Ru2SrBP in I4mm by DFT (r2SCAN) → states at the Fermi level per eV per atom of its element (Sr 4d) 0.23, states at the Fermi level per eV per atom of its element (Ru 4d) 0.27, states at the Fermi level per eV per atom of its element (B 2p) 0.097, states at the Fermi level per eV per atom of its element (P 3p) 0.12
BaSr3Au2 in C2/m by DFT (r2SCAN) → log moment slope with log volume -1.05, hydrostatic bulk modulus 19.3 GPa
SnNi2Zr2Sb in I-42d by DFT (r2SCAN) → permittivity at 633 nm (ε1) 20, permittivity at 633 nm (ε2) 13
NbNiZn2 in I4/mmm by DFT (r2SCAN) → formation energy -0.16 eV per atom